Calculated properties

crystal & symmetry & functional & lowest optical phonon at Γ (negative if imaginary) by a learned potential [cm⁻¹] & highest phonon at Γ without the LO shift by a learned potential [cm⁻¹] & lowest phonon among the waves that double the cell (negative if imaginary) by a learned potential [cm⁻¹] & most imaginary phonon (negative, or 0 if there is none) by a learned potential [cm⁻¹] & top of the phonon spectrum by a learned potential [cm⁻¹] & mean phonon frequency by a learned potential [cm⁻¹] \\
\hline
Cu2InGaS4 & I-4 & a learned potential, harmonic, on a structure that the potential relaxed and DFT didn't & 69 & 356 & 57 & 0 & 387 & 209 \\